AsTeO5 (space group C2/c) by DFT (r2SCAN) -> electric field gradient V<sub>zz</sub> at As 1.39 ×10²¹ V/m², arsenic electric field gradient (EFG) asymmetry parameter 0.30, As quadrupolar coupling magnitude 10.5 MHz, highest pure quadrupole resonance frequency of arsenic 5.31 MHz, electric field gradient V<sub>zz</sub> at Te -14.4 ×10²¹ V/m², tellurium electric field gradient (EFG) asymmetry parameter 0.73
CuIr<sub>4</sub>La<sub>2</sub>Si<sub>3</sub> (space group P-4m2) by DFT (r2SCAN) -> Fermi-level DOS including spin-orbit effects 0.54 per eV per atom, atomization energy per atom with SOC 6.05 eV per atom